Calculated properties

Q: What does DFT-r2SCAN give for Y2Zr2O7 (C2/m)?
A: The EFG tensor eigenvalue V_zz for Y is -7.42 ×10²¹ V/m², the η of the EFG at Y is 0.31, the EFG tensor eigenvalue V_zz for Zr is -4.06 ×10²¹ V/m², the η of the EFG at Zr is 0.81, the absolute value of the nuclear quadrupole coupling constant of zirconium is 17.3 MHz and the max. NQR freq. (Zr) is 4.71 MHz.

Q: What does r²SCAN+rVV10 give for Tl2ZrBr4Cl2 (C2/m)?
A: The EFG tensor eigenvalue V_zz for Tl is -3.79 ×10²¹ V/m², the η of the EFG at Tl is 0.33, the EFG tensor eigenvalue V_zz for Zr is -5.67 ×10²¹ V/m², the η of the EFG at Zr is 0.16, the absolute value of the nuclear quadrupole coupling constant of zirconium is 24.1 MHz and the max. NQR freq. (Zr) is 7.20 MHz.

Task: estimate the r²SCAN+rVV10 result for Y2PbAt2 (R-3m).
Answer: EFG tensor eigenvalue V_zz for Y 0.35 ×10²¹ V/m², η of the EFG at Y 0.00, EFG tensor eigenvalue V_zz for Pb 1.48 ×10²¹ V/m², η of the EFG at Pb 0.00, EFG tensor eigenvalue V_zz for At 0.56 ×10²¹ V/m² and η of the EFG at At 0.00

Q: What does DFT-r2SCAN give for Y2CoZn (Amm2)?
A: The EFG tensor eigenvalue V_zz for Co is 3.52 ×10²¹ V/m², the η of the EFG at Co is 0.57, the absolute value of the nuclear quadrupole coupling constant of cobalt is 35.7 MHz, the max. NQR freq. (Co) is 7.39 MHz, the EFG tensor eigenvalue V_zz for Zn is -5.86 ×10²¹ V/m² and the η of the EFG at Zn is 0.78.

Q: What does r²SCAN+rVV10 give for C4H6CuN3 (I-42d)?
A: The EFG tensor eigenvalue V_zz for Cu is 16.5 ×10²¹ V/m², the η of the EFG at Cu is 0.19, the absolute value of the nuclear quadrupole coupling constant of copper is 87.9 MHz and the max. NQR freq. (Cu) is 44.2 MHz.

Task: estimate the DFT-r2SCAN result for the Ba-Ca-Au compound BaCa2Au2 (I4/mmm).
Answer: EFG tensor eigenvalue V_zz for Ba 3.40 ×10²¹ V/m², η of the EFG at Ba 0.00, absolute value of the nuclear quadrupole coupling constant of barium 19.4 MHz, max. NQR freq. (Ba) 9.69 MHz, EFG tensor eigenvalue V_zz for Ca 0.26 ×10²¹ V/m² and η of the EFG at Ca 0.00

Q: What does DFT-r2SCAN give for ZrTiCS (P-3m1)?
A: The EFG tensor eigenvalue V_zz for Zr is 0.29 ×10²¹ V/m², the η of the EFG at Zr is 0.00, the absolute value of the nuclear quadrupole coupling constant of zirconium is 1.23 MHz, the max. NQR freq. (Zr) is 0.368 MHz, the EFG tensor eigenvalue V_zz for Ti is 0.66 ×10²¹ V/m² and the η of the EFG at Ti is 0.00.

Task: estimate the DFT-r2SCAN result for the Cr-Ru-Rh compound Cr4RuRh (F-43m).
Answer: EFG tensor eigenvalue V_zz for Cr -4.74 ×10²¹ V/m², η of the EFG at Cr 0.01, absolute value of the nuclear quadrupole coupling constant of chromium 17.2 MHz, max. NQR freq. (Cr) 8.59 MHz, EFG tensor eigenvalue V_zz for Ru -0.01 ×10²¹ V/m² and EFG tensor eigenvalue V_zz for Rh 0.01 ×10²¹ V/m²

Q: What does DFT-r2SCAN give for the manganese hafnium nitride MnHf4N5 (I4/m)?
A: The EFG tensor eigenvalue V_zz for Mn is -1.58 ×10²¹ V/m², the η of the EFG at Mn is 0.00, the absolute value of the nuclear quadrupole coupling constant of manganese is 12.6 MHz, the max. NQR freq. (Mn) is 3.77 MHz, the EFG tensor eigenvalue V_zz for Hf is 3.02 ×10²¹ V/m² and the η of the EFG at Hf is 0.37.

Task: estimate the DFT-r2SCAN result for the Hf-Rh-Al compound HfRhAl5 (P4/mmm).
Answer: EFG tensor eigenvalue V_zz for Hf -8.19 ×10²¹ V/m², η of the EFG at Hf 0.00, absolute value of the nuclear quadrupole coupling constant of hafnium 668 MHz, max. NQR freq. (Hf) 143 MHz, EFG tensor eigenvalue V_zz for Rh 1.06 ×10²¹ V/m² and η of the EFG at Rh 0.00

Task: estimate the DFT-r2SCAN result for SrZn(OH)4·H2O (P-1).
Answer: EFG tensor eigenvalue V_zz for Sr 2.87 ×10²¹ V/m², η of the EFG at Sr 0.61, absolute value of the nuclear quadrupole coupling constant of strontium 21.2 MHz, max. NQR freq. (Sr) 3.42 MHz, EFG tensor eigenvalue V_zz for Zn -2.75 ×10²¹ V/m² and η of the EFG at Zn 0.86

Task: estimate the DFT-r2SCAN result for the zirconium tantalum nitride Zr5TaN6 (C2/m).
Answer: EFG tensor eigenvalue V_zz for Ta 1.21 ×10²¹ V/m², η of the EFG at Ta 0.20, absolute value of the nuclear quadrupole coupling constant of tantalum 93.0 MHz and max. NQR freq. (Ta) 19.8 MHz

Task: estimate the DFT-r2SCAN result for the zirconium niobium antimonide ZrNbSb (Pnma).
Answer: EFG tensor eigenvalue V_zz for Zr 3.65 ×10²¹ V/m², η of the EFG at Zr 0.83, absolute value of the nuclear quadrupole coupling constant of zirconium 15.5 MHz, max. NQR freq. (Zr) 4.23 MHz, EFG tensor eigenvalue V_zz for Nb -6.29 ×10²¹ V/m² and η of the EFG at Nb 0.55

Task: estimate the DFT-r2SCAN result for Bi4TaO8Cl (P4/mmm).
Answer: EFG tensor eigenvalue V_zz for Ta 7.56 ×10²¹ V/m², η of the EFG at Ta 0.00, absolute value of the nuclear quadrupole coupling constant of tantalum 580 MHz, max. NQR freq. (Ta) 124 MHz, EFG tensor eigenvalue V_zz for Cl 0.80 ×10²¹ V/m² and η of the EFG at Cl 0.00

Task: estimate the DFT-r2SCAN result for FeSeS (P2_13).
Answer: EFG tensor eigenvalue V_zz for Fe -3.75 ×10²¹ V/m², η of the EFG at Fe 0.00, EFG tensor eigenvalue V_zz for Se 36.2 ×10²¹ V/m², η of the EFG at Se 0.00, EFG tensor eigenvalue V_zz for S 14.1 ×10²¹ V/m² and η of the EFG at S 0.00

Q: What does DFT-r2SCAN give for the yttrium magnesium indium germanide YMgInGe2 (P3m1)?
A: The EFG tensor eigenvalue V_zz for Y is 0.58 ×10²¹ V/m², the η of the EFG at Y is 0.00, the EFG tensor eigenvalue V_zz for Mg is 0.62 ×10²¹ V/m², the η of the EFG at Mg is 0.00, the absolute value of the nuclear quadrupole coupling constant of magnesium is 3.00 MHz and the max. NQR freq. (Mg) is 0.901 MHz.